Q: What does HSEsol give for the (010) surface of PdGa3Sn [P21/m] (7.8 Å film) (remark: doubtful: it includes the strain energy of another functional's geometry)?
A: The surface energy is 0.81 J/m^2.

Q: What does HSEsol give for the point defect V_Sc⁰ (next to 1 As and 5 S) in tetragonal Sc4AsS3 [I4/mmm, tetragonal] (32-atom supercell)?
A: The DOS near EF (about ±0.4 eV) is 0.335 states/eV per atom.

Task: estimate the GGA-PBEsol result for the point defect Cl_Se in trigonal ordered CdSe0.125Te0.875 [P3m1, trigonal] (1 out of 4) (remark: doubtful: the moment doesn't fit the electron count, so bands are partly filled on this k-mesh).
Answer: theoretical largest spacing between adjacent energy levels near the Fermi level 0.306 eV and theoretical HOMO-LUMO gap 0.000 eV

Q: What does HISS give for hexagonal RhAl2 [P-62m, hexagonal]?
A: The DOS near EF (about ±0.4 eV) is 0.203 states/eV per atom.

Task: estimate the vdW-DF3-opt1 result for the point defect V_Se⁰ (next to 6 In) in trigonal In2Bi2Se5 [P-3m1, trigonal] (36-atom supercell).
Answer: theoretical HOMO-LUMO gap 0.000 eV

Q: What does HSE06 hybrid DFT give for the (100) surface of monoclinic ZrTaW2C4 [P2_1/m, monoclinic] (11.9 Å thick)?
A: The theoretical band-gap energy is 0.00 eV.

Q: What does PET-OMat-S (machine-learned potential) give for Cu substituting for Fe in FeIr7 [I4/mmm] (1 in 4)?
A: The substitution energy is 0.64 eV.

Q: What does r²SCAN+rVV10 give for the (11-20) surface of hexagonal Sc2CS [P6_3/mmc, hexagonal] (3.4 Å thick)?
A: The electron affinity (EA) is 2.71 eV.

Q: What does HISS give for the (110) surface of tetragonal Sc2ZrPd [P4/mmm, tetragonal] (9.3 Å thick)?
A: The theoretical band-gap energy is 0.00 eV.

Q: What does DFT-LDA give for the point defect V_Ag⁰ in trigonal KAg3CdC6N6 [P312, trigonal] (vs. pure elements, 34 atoms/cell) (remark: doubtful: it includes the strain energy of another functional's geometry)?
A: The E_form is 2.08 eV.

Q: What does HSE06 hybrid DFT give for tetragonal Ba4Sc2TaSnO12 [I4/mmm, tetragonal]?
A: The E_f is -2.90 eV/atom.

Q: What does DD-r²SCANH give for the point defect V_Mg⁰ (site 2 of 4) in trigonal ordered Mg2Sn1.5Ge1.5O8 [P3m1, trigonal] (26-atom supercell)?
A: The theoretical largest spacing between adjacent energy levels near the Fermi level is 2.825 eV, the total magnetization of the cell is 2 Bohr magnetons and the max. atomic spin moment ms is 0.457 Bohr magnetons.

Task: estimate the GGA-PBEsol result for MoN [Pm-3m].
Answer: DOS near EF (about ±0.4 eV) 0.371 states/eV per atom

Q: What does GGA-PBEsol give for the point defect Ag_Pt (next to 4 Mn and 8 Pt) in tetragonal YMnPt6 [P4/mmm, tetragonal] (1 out of 24)?
A: The substitution energy is 0.69 eV.

Task: estimate the r²SCAN+rVV10 result for the point defect V_Fe⁰ in orthorhombic TiFeSi [Pnma, orthorhombic] (vs. pure elements, 24 atoms/cell).
Answer: E_form 1.78 eV

Q: What does AM05 give for the point defect Ge_Al (8-fold site) in rhombohedral HfNi4Al3 [R-3m, rhombohedral] (1 out of 12)?
A: The DOS near EF (about ±0.4 eV) is 0.547 states/eV per atom.

Task: estimate the r2SCAN meta-GGA result for Pt2Ni [I4/mmm].
Answer: a 2.745 Å, lattice parameter c 11.05 Å, ρ 17.91 g/cm³, mean nearest-neighbor separation 2.596 Å and min. internuclear distance 2.596 Å

Task: estimate the PBEsol+DMFT result for the point defect Zr_Ta (site 1 of 2) in rhombohedral TiTaC [R3m, rhombohedral] (1 out of 8).
Answer: largest long-lived d-shell local moment in the paramagnetic state 0.128 Bohr magnetons and maximum equal-time d-shell moment 1.562 Bohr magnetons

Q: What does HISS give for trigonal Cs2NaMnH6 [P-3m1, trigonal] (remark: doubtful)?
A: The theoretical largest spacing between adjacent energy levels near the Fermi level is 3.549 eV.

Q: What does HSE06 hybrid DFT give for rhombohedral ordered HfAs0.5P0.5 [R3m, rhombohedral]?
A: The theoretical band-gap energy is 0.00 eV.

Task: estimate the GGA-PBEsol result for Se substituting for Te in Y10In3Te3 [P-62m] (1 in 6).
Answer: DOS near EF (about ±0.4 eV) 0.798 states/eV per atom

Task: estimate the HSE06 hybrid DFT result for the (110) surface of tetragonal ZrTa2Nb3 [P4/mmm, tetragonal] (9.3 Å thick) (remark: doubtful: it includes the strain energy of another functional's geometry).
Answer: surface energy 2.13 J/m^2

Q: What does BLYP give for the (010) surface of orthorhombic FrLi2As [Pmmn, orthorhombic] (7.0 Å thick)?
A: The theoretical band-gap energy is 0.46 eV.

Q: What does PBEsol+DMFT give for the (110) surface of monoclinic FeAs4 [C2/m, monoclinic] (10.5 Å thick)?
A: The largest long-lived d-shell local moment in the paramagnetic state is 0.483 Bohr magnetons, the maximum equal-time d-shell moment is 1.723 Bohr magnetons and the m*/m_band is 1.347.